{"formula": "CaAs", "sg": "P-62m", "case": "-1% [0001] uniaxial strain", "xc": "PBEsol", "calculated band gap [eV]": 0.0}